crystal; theory; remark; reaction energy (each species adsorbed separately) [eV]
Mo(CH3)F4* + H* → MoF4* + CH4* step on the (110) surface of Mo; RPBE//rev-vdW-DF2; this method puts whole depositions too far uphill; -0.36
the reaction cyclo[C(CH(CH3)2)CHCHC(CH2)CHCH]* + O* → cyclo[C(C(CH3)2)CHCHC(CH2)CHCH]* + OH* on Ru(0001); r2SCAN+rVV10//rev-vdW-DF2; not checked against measurements; 0.44